Calculated properties

transition-state theory on r²SCAN+rVV10 (no better than guessing on published processes) run on bare TiN(100) compared with a-Si3N4 terminated by 4.3 NH2 and 4.3 NH groups per nm², initial uptake of tricarbonyl(trimethylenemethane)ruthenium after the inhibitor N,N-dimethylaniline (100 Pa; a layer with a one-molecule gap in each cell wherever it stays), precursor at 10 Pa (remark: this method missed its lab check on sticking probabilities; first steps on ideal surfaces, not a film's selectivity; one patch of a glass that a learned potential made; the limits are for a further step that takes 1 s or no time; the slab has a lower form; this approach missed its lab check on selectivity) finished: lower limit of log10 of the uptake rate on TiN(100) over that on Si3N4 (150 °C) = 9.4, lower limit of log10 of the uptake rate on TiN(100) over that on Si3N4 (250 °C) = 5.3, lower limit of log10 of the uptake rate on TiN(100) over that on Si3N4 (350 °C) = -1.1, upper limit of log10 of the uptake rate on TiN(100) over that on Si3N4 (150 °C) = 13.4, upper limit of log10 of the uptake rate on TiN(100) over that on Si3N4 (250 °C) = 13.8, upper limit of log10 of the uptake rate on TiN(100) over that on Si3N4 (350 °C) = 11.4